Calculations on a neutral S atom on Ge's site in Cl-passivated Ge(110) (lateral cell area of 1.36 nm²) with r2SCAN+rVV10 (remark: this method missed its lab check; includes a rearrangement of the surface; includes the strain of a crowded layer) yield an energy change on moving the atom from the sixth layer to the second layer of -1.03 eV and an E(layer 4) − E(layer 6) of -0.17 eV.
Calculations on a neutral Sb atom on N's site in 2×2 Al-adatom reconstruction of clean AlN(0001) (lateral cell size 1.00 nm²) with RPBE//r2SCAN+rVV10 (remark: r2SCAN+rVV10 missed its lab check; includes a rearrangement of the surface) yield a segregation energy from the sixth atomic layer to the second atomic layer (negative if favourable) of -8.60 eV and a segregation energy from the sixth atomic layer to the fourth atomic layer (negative if favourable) of -1.12 eV.